Computed values

Compound & Space group & System & Method & Minimum optical phonon frequency ω$_{min}$ at the Γ point (imaginary modes negative) [cm⁻¹] \\
\hline
tetragonal ZnHg$_4$Se$_5$ & I$\bar{4}$m2, tetragonal & - & r²SCAN & 11.17 \\
trigonal HfW$_2$O$_8$ & P$\bar{3}$m1, trigonal & +0.8% biaxial strain in the (0001) plane & r2SCAN+D3(BJ) & 38.55 \\